First-principles data

| Crystal | Symmetry | Case | Theory | Remark | Result |
|---|---|---|---|---|---|
| Rh | Fm-3m, no. 225 | (111) cleavage through a layer of substitutional Co on Rh sites, 4.0 Co atoms/nm² (1 per 4 primitive surface cells), charge-neutral supercell, cleaved between atomic layers 2.19 Å apart | r2SCAN | this method missed its lab check; r2SCAN probably overstates the clean faces' magnetism | change in relaxed work of separation per Co atom (bulk-to-surface segregation energy, negative if embrittling) -0.08 eV; relative change in relaxed cleavage energy compared with the pristine crystal -1.1 % |
| the reaction Al(iPr-amd)(CH3)* → Al(CH3)* + iPr-amd* on Al/Cu-terminated η2-CuAl(001) (axes b < c < a) | - | iPr-amd: N,N'-diisopropylacetamidinate | rev-vdW-DF2 | this method missed its lab check; the barrier may be far too high, as the path may not begin at the reactant's lowest pose | Ea from the adsorbed reactant 1.37 eV |
| 4H-SiC | P63mc | Cl on C's site next to a vacancy of Si, in its lowest form at each charge | r2SCAN | the spin is unsure; not checked against measurements | lowest eigenvalue of the elastic dipole tensor in charge state +1, with the Fermi level at the VBM (positive for lattice expansion) 8.0 eV; median eigenvalue of Pij for q = +1 and EF = Ev (positive = lattice expansion) 11.7 eV; largest principal value of the elastic dipole tensor in charge state +1 with the Fermi level at the VBM (positive for lattice expansion) 13.5 eV |
| third transition state for cleavage of the Mo–O bond in the MoO3 cluster model MoO2(OH)-OMoO2OH by HF2⁻ in aqueous solution | - | 4 further explicit waters, etchant at 1 mol/L, a path on which the metal first binds the new group; at this point: H transfer | ωB97M-V/SMD//B3LYP-D4 | - | WBI(Mo–O_leaving) 0.25; IAO charge on the central Mo atom 1.96 e; IAO partial charge of the leaving oxygen atom -0.86 e |
| amorphous In-Ga-Zn-O (In:Ga:Zn = 3:2:1) | - | In atom (with a share of the trapped electrons; neighbours O at 2.18, 2.19 and 2.36 Å; nearest metal Zn at 3.01 Å; 2.35 Å from the defect) at an O vacancy holding one H (charge -1; as H on metal; the missing O was bonded to 4 In; nearest metals In at 1.9 Å, In at 2.1 Å, In at 2.4 Å, In at 2.9 Å and Ga at 3.5 Å) | HSE06 ΔSCF on r²SCAN geometries | not checked against measurements; a learned potential made the glass; it may ionize in a larger cell; metals trap two of the electrons, and in HSE06 such forms are almost never as stable as charge +1; without the cell's charged background, about 0.2 eV higher per unit of positive charge | In 3d XPS binding energy shift vs. the mean over In atoms in the defect-free film -1.13 eV |
| Hf diffusion along the (11-22)[1-100] symmetric tilt grain boundary in hcp Ru | - | - | PBEsol | the same calculation in r2SCAN missed its lab check | sum of migration energy along [1-100] and any defect formation energy 4.48 eV; sum of migration energy along [11-2-3] and any defect formation energy 3.89 eV; activation energy difference relative to bulk diffusion, along the easiest direction -1.23 eV; activation energy of the triple product sδD_gb minus that of bulk diffusion (easiest direction) -1.80 eV |
| fcc Cu Σ5(210)[001] STGB (W on a host site at the boundary) | - | one W per 0.14 nm² of grain boundary, 0 K tensile test along the boundary normal without Poisson contraction, 30-site bicrystal, smallest width 3.6 Å, boundary separation 12 Å, strain referenced to the pristine bicrystal length, tensile positive | r2SCAN | - | normal stress under 0% tensile strain -4.2 GPa; normal stress under 3% tensile strain 2.6 GPa; normal stress under 6% tensile strain 8.5 GPa; normal stress under 9% tensile strain 13.1 GPa; normal stress under 12% tensile strain 16.6 GPa; normal stress under 15% tensile strain 19.1 GPa |
| the aqueous cleavage of the Si-O bond of Si(OSiH3)F2-OSiH3 (a cluster model of SiO2) by HF2⁻ | - | 2 further explicit waters, etchant at 1 mol/L, associative path | ωB97M-V/C-PCM//B3LYP-D4 | this method missed its lab check; the change with temperature is unreliable | log10 of the pseudo-first-order Eyring rate constant per bond in s⁻¹ at 80 °C and 1 mol/L etchant 6.1 |
| non-crystalline In-Zn oxide of metal composition In:Zn = 1:5 | - | O atom (bonded to 4 Zn at 1.94 to 2.03 Å) (the higher in coupling of 2 such), quenched sample no. 5, free of defects | LAK on r²SCAN geometries | such values missed their lab check; a learned potential made the glass | nuclear quadrupole coupling constant C_Q of ¹⁷O -0.99 MHz |
| near-interface H interstitial in Si3N4/Si(111) | - | Δz = 0.3 Å into Si from interface 1, 1 N bonded in the +1 state, 1 Si in the -1 state | HISS | one site in one model; one charge is only metastable; the same calculation in HSE06 missed its lab check | energy of the 0/-1 charge transition level above the valence-band maximum of silicon 1.67 eV |
| H-passivated Ge(111), one H per top Ge, with 21.7 nm⁻² O added by adsorption | - | removal of one surface atom as GeO(g), 1.25 nm² supercell | rev-vdW-DF2//r²SCAN+rVV10 | not checked against measurements; a rebuilt layer, which a real surface needn't reach; an upper bound | removal energy at the easiest site found, with any ligands taken from the surface 3.33 eV |
| gas-phase ligand exchange via proton transfer PtF6 + (CH3)2NNH2 → Pt(CH3N(CH3)NH)F5 + HF | - | - | r²SCAN-D4//ωB97X-D3(BJ) | the same calculation in ωB97M-V missed its lab check on activation energies; one step's saddle wasn't found in DFT; strong spin-orbit coupling is left out | ΔHTS (298 K, singlet, step 2 of 2, vs. separated reactants) -304.5 kJ/mol |
| In0.5Ga0.5P(001)-(2×2):H | - | band of the rock of CH3 bonded to Zn (2 modes per cell) at the reacting site after the step Zn(CH3)2(g) + H* → ZnCH3* + CH4(g) (at a surface P atom; with one H on each dimer), 1.3 nm² surface cell | PBEsol | not checked against measurements; the product may have lower forms | IR band intensity per simulation cell (electric field along the surface normal) 4.8 km/mol |
| t-phase HfO2 (space group P42/nmc) with 6.25 cation% Sr and 12.5 cation% Nb | - | fully relaxed, single Hf26Nb4Sr2O64 SQS | HSE06 on r²SCAN+rVV10 geometries | not checked against measurements; the tetragonal cell is distorted, and is tetragonal only on average | calculated E_gap (counting any defect levels) 4.76 eV |
| association complex formed by ZrHCl3 and BH3 in the gas phase before they exchange ligands to yield ZrH2Cl2 and BH2Cl | - | singlet spin state | ωB97X-D3(BJ) | - | Zr-Cl internuclear distance for the bond broken in going from reactants to products 2.32 angstrom; Mayer bond order of the Zr–Cl bond broken in the reaction 1.14; B-H internuclear distance for the bond broken in going from reactants to products 1.25 angstrom; Mayer bond order of the B–H bond broken in the reaction 0.70; Zr–H distance (bond formed in the reaction) 2.11 angstrom; MBO of the Zr–H bond that forms in the reaction 0.26 |
| gaseous AlCl2(hmds) | - | name: (bis(trimethylsilyl)amido)dichloroaluminium | G0W0@ωB97X-D3(BJ)//ωB97X-D3(BJ) | not checked against measurements | electron binding energy of occupied level 20, numbered downward from the highest with degenerate levels taken together 24.6 eV; electron binding energy of occupied level 21, numbered downward from the highest with degenerate levels taken together 24.8 eV; electron binding energy of occupied level 22, numbered downward from the highest with degenerate levels taken together 25.4 eV |
| the reaction Al(N(CH3)2)3* + RuCl2(CO)3* → Al(N(CH3)2)3Cl* + RuCl(CO)3* on Al/Ru-terminated RuAl(110) | - | - | rev-vdW-DF2 | this method missed its lab check; the saddle is only one stage's, and another may be higher; a much lower path may exist; DFT didn't follow the whole path | energy barrier measured from the isolated adsorbed reactants 3.08 eV |
| W | Pm-3n, no. 223 | A15 crystal, shear plane (011), shear direction [100], cell otherwise free to relax | r2SCAN | not checked against measurements | engineering shear strain γ at the ideal shear strength 25.8 % |
| gaseous GaCl2(hmds)⁺ | - | doublet, cation of: (bis(trimethylsilyl)amido)dichlorogallium | ωB97X-D3(BJ) | - | zero-point vibrational energy 6.322 eV |
| Mo2C | Pbcn, no. 60 | one O atom captured by the C monovacancy, C vacancy creation plus O insertion beside 6 Mo, chemical potentials set by O2 gas and pure carbon | r2SCAN | not checked against measurements | heat of solution without zero-point correction -0.78 eV; E_sol (with ZPE) -0.76 eV |
| hydroxylated monoclinic HfO2(-111) with terminal and bridging OH densities of 2.3 and 2.3 nm⁻² respectively | - | band of the bend of OH bonded to two Hf (the highest in wavenumber of 6 such; one mode per cell) at the reacting site after the step O-H* + TaCl5 → O-TaCl4* + HCl, 1.3 nm² surface cell | PBEsol | not checked against measurements; the product may have lower forms | IR band intensity per simulation cell (electric field along the surface normal) 0.5 km/mol |
| 2% biaxially compression-strained free-standing 2H-WSe2 monolayer carrying a single Ni adatom | - | - | r²SCAN+rVV10 | not checked against measurements | binding energy of the free neutral atom to the sheet (positive if bound) 2.48 eV |
| β-Si3N4(10-10) termination carrying 4.5 NH2 + 4.5 NH per nm² | - | C atom (bonded to 3 H and Al; C-Al 2.01 Å; one of 2 alike) of intact adsorbed AlMe3, surface coverage 0.76 nm⁻² | PBEsol ΔSCF on r²SCAN+rVV10 geometries | its lab check passed, but had no case like this | binding energy Eb of the carbon 1s level with respect to the vacuum level of the surface without adsorbates (calibrated to one measured line) 287.51 eV |
| MgZnO2 (Pmc21) with 12.5% of the Zn sites occupied by Al (2.6×10²¹ cm⁻³) | - | non-SOC calculation, ordered alloy host at its undoped r2SCAN lattice constants, periodic neutral impurity array | r2SCAN | not checked against measurements | Fermi level relative to the conduction band minimum 1.543 eV |
| lanthanum-doped cubic SrTiO3 (space group Pm-3m), 6.25% Sr-site substitution, 1.0×10²¹ cm⁻³ | - | neutral dopants arranged periodically, fixed undoped r2SCAN cell, without spin-orbit interaction | HSE06 on r²SCAN geometries | this method missed its lab check; forms that distort the whole host were lower | calculated ΔEg (undoped host, same electron density, jellium background) 0.056 eV; electron optical mass in the jellium-doped pure host at equal carrier density 0.682 m0; unscreened Drude plasma energy with the dopants replaced by jellium at the same free-electron density 1.46 eV |
| uncoated AlN(10-10) substrate | - | ordered monolayer of the phosphonic acid C6H2F5O3P (R-PO(OH)2 → RPO3H* + H*, R = pentafluorophenyl, H* on a surface anion), areal density 3.24 nm⁻², 2-molecule supercell | rev-vdW-DF2 | this kind of calculation missed its lab check; such tilts were far too large; protons moved, so the layer isn't quite the equation's product | average tail tilt angle from the surface normal 37 degrees |
| non-crystalline In-Ga oxide of metal composition In:Ga = 1:5 | - | Ga atom (with a share of the trapped electrons; neighbours O at 1.88 and 1.92 Å; H at 1.84 Å; nearest metal In at 2.62 Å; 1.84 Å from the defect) at an O vacancy holding one H (charge -1; as H on metal; the missing O was bonded to 3 Ga; nearest metals Ga at 1.9 Å, Ga at 2.1 Å, Ga at 2.2 Å, Ga at 3.2 Å and Ga at 3.3 Å) | LAK on r²SCAN geometries | such values missed their lab check; a learned potential made the glass; metals trap two of the electrons, and in HSE06 such forms are almost never as stable as charge +1; the sign means little, as η is near 1 | ⁷¹Ga quadrupolar coupling constant C_Q -24.9 MHz; EFG asymmetry parameter η 0.98 |
| Si-precovered Mo(321) (5.4 Si per nm²) with adsorbed MoO2Cl2 | - | supercell area of 1.11 nm² | rev-vdW-DF2 | this method missed its lab check on clean surfaces; it may split as it lands | adsorption energy (negative values indicate binding) -3.89 eV |
| α-Al2O3 | - | defect pair of N on the O site and Zn on the Al site, charge 0, spin 1, about C1 symmetry, nucleus: Al with 5 O at 1.84 to 1.96 Å and 1 N at 1.94 Å, 1.94 Å from the atom with the most spin | HSE06 | the isotropic part lacks core polarization | isotropic ²⁷Al HFCC -13.5 MHz; ²⁷Al anisotropic hyperfine constant b (A∥ = a + 2b) 2.36 MHz |
| ferroelectric o-phase (Pca21) ZrO2 (001) layer between two grounded Pt (111) contacts | - | MFM stack with abrupt interfaces, single-domain FE of 8 cation layers, FCC platinum strained to the FE lattice, P counted from nonpolar cubic fluorite | LDA on r²SCAN+rVV10 geometries | not checked against measurements; the electrode is strained by up to 5.3%; an electrode reconstructed | out-of-plane electric field Ez inside the film (negative if antiparallel to P) 2.3 MV/cm |
| mixed-dimer (2×4) reconstruction of otherwise bare InP(001) | - | reaction H2(g) + Cl* → H* + HCl(g) (exchange with a surface group; the molecule's H atom bonds to the surface group's Cl atom, and the rest of the molecule stays on the surface) at a surface In atom, with an H-terminated P neighbour, 2.77 nm² supercell | transition-state theory on RPBE//r²SCAN+rVV10 | not checked against measurements | log10(rate/s⁻¹) per free site from the gas at 1 Torr, 400 °C -7.1; log10(rate/s⁻¹) per free site from the gas at 1 Torr, 550 °C -5.1; log10(rate/s⁻¹) per free site from the gas at 1 Torr, 700 °C -3.6 |
| CdI2-type HfS2 | - | Cu on the Hf site | r²SCAN+rVV10 with HSE06 band edges | a lower state may be missing; such peaks were too low in GaN; this method missed its lab check on levels | peak photon energy emitted if hole capture by the -2 charge state is radiative 0.42 eV |